VNbSe4 (space group P2/m), sheet, 1 layer; PBE+D3(BJ); ⟨dNN⟩ 2.523 angstrom; distance between the outermost atomic planes 3.323 angstrom; a-axis lattice constant 3.380 angstrom; b-axis lattice constant 5.859 angstrom